The (110) facet of Cl2 K1 Tl1 (space group Fm$\bar{3}$m) (10.6 Å thick layer) was studied in DFT-r2SCAN, where its E$_{vac}$ − E$_{VBM}$ equals 5.94 eV.